Simulation summary

According to r2SCAN meta-GGA, YIn2N3 [P3m1] (remark: the magnetic order is undecided) has a largest atomic magnetic moment of 0.23 μ_B, a magnetisation μ_0M of 0.00 T, an absolute DOS spin polarization at E_F of 61 % and a ferromagnetic stabilization energy relative to the lowest competing magnetic order of 2 meV per magnetic atom.